Ti5Si3 (space group P63/mcm), Nb dissolved, rich limits set by the pure elements or spontaneous vacancies, ignoring other compounds | RPBE on r²SCAN geometries (remark: not checked against measurements) | equilibrium activation energy for diffusion by the interstitial mechanism, relative to its most stable site (Ti-rich limit) 3.46 eV | equilibrium activation energy for diffusion by the interstitial mechanism, relative to its most stable site (Si-rich limit) 4.66 eV
MoSi2 (space group I4/mmm), Cd dissolved, rich limits set by the pure elements or spontaneous vacancies, ignoring other compounds | PBEsol on r²SCAN geometries (remark: not checked against measurements; may not be converged with the cell's size; a lower, disordered structure isn't counted; this route is in doubt) | equilibrium activation energy for diffusion by the interstitial mechanism, relative to its most stable site (Mo-rich limit) 6.46 eV | equilibrium activation energy for diffusion by the interstitial mechanism, relative to its most stable site (Si-rich limit) 5.56 eV
VN (space group P-6m2), dissolved Ni, rich limits set by the pure elements or spontaneous vacancies, ignoring other compounds | optB86b-vdW on r²SCAN geometries (remark: not checked against measurements) | equilibrium activation energy for diffusion by the interstitial mechanism, relative to its most stable site (V-rich limit) 6.33 eV | equilibrium activation energy for diffusion by the interstitial mechanism, relative to its most stable site (N-rich limit) 9.07 eV
MoC (space group P-6m2), Re dissolved, rich limits set by the pure elements or spontaneous vacancies, ignoring other compounds | DFT-r2SCAN (remark: not checked against measurements) | equilibrium activation energy for diffusion by the interstitial mechanism, relative to its most stable site (Mo-rich limit) 11.59 eV | equilibrium activation energy for diffusion by the interstitial mechanism, relative to its most stable site (C-rich limit) 12.02 eV
WC (space group P-6m2), dissolved Os, rich limits set by the pure elements or spontaneous vacancies, ignoring other compounds | RPBE on r²SCAN geometries (remark: not checked against measurements) | equilibrium activation energy for diffusion by the interstitial mechanism, relative to its most stable site (W-rich limit) 11.36 eV | equilibrium activation energy for diffusion by the interstitial mechanism, relative to its most stable site (C-rich limit) 11.76 eV
Ti2N (space group P42/mnm), Cr dissolved, rich limits set by the pure elements or spontaneous vacancies, ignoring other compounds | DFT-r2SCAN (remark: not checked against measurements; this route is in doubt) | equilibrium activation energy for diffusion by the interstitial mechanism, relative to its most stable site (Ti-rich limit) 3.47 eV | equilibrium activation energy for diffusion by the interstitial mechanism, relative to its most stable site (N-rich limit) 5.67 eV
NiSi2 (space group Fm-3m), Mo dissolved, rich limits set by the pure elements or spontaneous vacancies, ignoring other compounds | RPBE on r²SCAN geometries (remark: not checked against measurements; this route is in doubt) | equilibrium activation energy for diffusion by the interstitial mechanism, relative to its most stable site (Ni-rich limit) 4.95 eV | equilibrium activation energy for diffusion by the interstitial mechanism, relative to its most stable site (Si-rich limit) 4.95 eV
Mo3Si (space group Pm-3n), Pd dissolved, rich limits set by the pure elements or spontaneous vacancies, ignoring other compounds | DFT-r2SCAN (remark: not checked against measurements) | equilibrium activation energy for diffusion by the interstitial mechanism, relative to its most stable site (Mo-rich limit) 7.21 eV | equilibrium activation energy for diffusion by the interstitial mechanism, relative to its most stable site (Si-rich limit) 6.37 eV
Nb (space group Im-3m), Pd dissolved | PBEsol on r²SCAN geometries (remark: the same calculation in r2SCAN missed its lab check) | equilibrium interstitial diffusion activation energy Q, measured from its lowest-energy site 3.82 eV
ZrB2 (space group P6/mmm), dissolved Be, rich limits set by the pure elements or spontaneous vacancies, ignoring other compounds | RPBE on r²SCAN geometries (remark: not checked against measurements; may not be converged with the cell's size; this route is in doubt) | equilibrium activation energy for diffusion by the interstitial mechanism, relative to its most stable site (Zr-rich limit) 7.68 eV | equilibrium activation energy for diffusion by the interstitial mechanism, relative to its most stable site (B-rich limit) 6.19 eV
Ni3Si (space group Pm-3m), dissolved Fe, rich limits set by the pure elements or spontaneous vacancies, ignoring other compounds | RPBE on r²SCAN geometries (remark: not checked against measurements) | equilibrium activation energy for diffusion by the interstitial mechanism, relative to its most stable site (Ni-rich limit) 3.95 eV | equilibrium activation energy for diffusion by the interstitial mechanism, relative to its most stable site (Si-rich limit) 4.03 eV
MoP (space group P-6m2), Li dissolved, rich limits set by the pure elements or spontaneous vacancies, ignoring other compounds | DFT-r2SCAN (remark: not checked against measurements) | equilibrium activation energy for diffusion by the interstitial mechanism, relative to its most stable site (Mo-rich limit) 3.00 eV | equilibrium activation energy for diffusion by the interstitial mechanism, relative to its most stable site (P-rich limit) 4.42 eV
TaC (space group Fm-3m), Fe dissolved, rich limits set by the pure elements or spontaneous vacancies, ignoring other compounds | RPBE on r²SCAN geometries (remark: not checked against measurements) | equilibrium activation energy for diffusion by the interstitial mechanism, relative to its most stable site (Ta-rich limit) 5.29 eV | equilibrium activation energy for diffusion by the interstitial mechanism, relative to its most stable site (C-rich limit) 5.71 eV
IrSi (space group Pnma), Ga dissolved, rich limits set by the pure elements or spontaneous vacancies, ignoring other compounds | PBEsol on r²SCAN geometries (remark: not checked against measurements) | equilibrium activation energy for diffusion by the interstitial mechanism, relative to its most stable site (Ir-rich limit) 3.18 eV | equilibrium activation energy for diffusion by the interstitial mechanism, relative to its most stable site (Si-rich limit) 2.82 eV
Ni2Si (space group Pnma), Pt dissolved, rich limits set by the pure elements or spontaneous vacancies, ignoring other compounds | optB86b-vdW on r²SCAN geometries (remark: not checked against measurements; this route is in doubt) | equilibrium activation energy for diffusion by the interstitial mechanism, relative to its most stable site (Ni-rich limit) 4.06 eV | equilibrium activation energy for diffusion by the interstitial mechanism, relative to its most stable site (Si-rich limit) 4.87 eV
Pd2Si (space group P-62m), Os dissolved, rich limits set by the pure elements or spontaneous vacancies, ignoring other compounds | RPBE on r²SCAN geometries (remark: not checked against measurements; this route is in doubt) | equilibrium activation energy for diffusion by the interstitial mechanism, relative to its most stable site (Pd-rich limit) 2.29 eV | equilibrium activation energy for diffusion by the interstitial mechanism, relative to its most stable site (Si-rich limit) 3.28 eV